Computed values

## cubic Ga<sub>5</sub>Pu<sub>3</sub>O<sub>12</sub> [Ia-3d]
HSE06 hybrid DFT results
theoretical VBM–CBM gap: 1.99 eV

## W2NiPt3 [Pm]
r2SCAN meta-GGA results
crystal density: 19.28 g/cm3
signed distance to the hull of all other phases (positive above): 12 meV atom⁻¹
cohesive energy per atom: 6.54 eV per atom
Fermi-level density of states: 0.43 per eV per atom

## cubic Pt<sub>4</sub>Ge<sub>3</sub> [I-43d]
r2SCAN meta-GGA results
crystal density: 13.03 g/cm3
cohesive energy per atom: 5.21 eV per atom
Fermi-level density of states: 0.243 per eV per atom

## trigonal TlNi<sub>2</sub>GeO<sub>3</sub>(AsO<sub>4</sub>) [P31c]
r²SCAN+U+rVV10 results
crystal density: 6.32 g/cm3
signed distance to the hull of all other phases (positive above): 66 meV atom⁻¹

## rhombohedral Mg<sub>2</sub>VB<sub>5</sub> [R-3m]
r2SCAN meta-GGA results
ΔE<sub>f</sub>: -0.39 eV per atom

## tetragonal AcHO [P4/nmm]
DD-r²SCANH with spin-orbit coupling results
DD-r2SCANH minimum direct gap minus fundamental gap: 0.09 eV

## Li2CaLuMgAlN4 [P21/c]
r2SCAN meta-GGA results
magnetic moment per atom: 0.00 μB/atom

## trigonal K<sub>3</sub>CaY<sub>3</sub>Sc<sub>6</sub>Ni<sub>6</sub>Bi<sub>8</sub>Se<sub>3</sub> [P3m1]
r²SCAN+rVV10 results
ΔE<sub>f</sub>: -0.98 eV per atom

## (012) orthorhombic Ca<sub>4</sub>Cu<sub>3</sub>Ga surface [Pmc2<sub>1</sub>]
r2SCAN meta-GGA results
surface energy σ: 0.78 J/m²

## (111) CsCl-type ScRh surface
r2SCAN meta-GGA results
surface energy σ: 2.01 J/m²

## Ba4As2Te [I-42d]
r2SCAN meta-GGA results
shear modulus: 18 GPa
elastic modulus: 45 GPa

## WO3 [P-3m1]
r2SCAN meta-GGA results
shear modulus: 56 GPa
elastic modulus: 148 GPa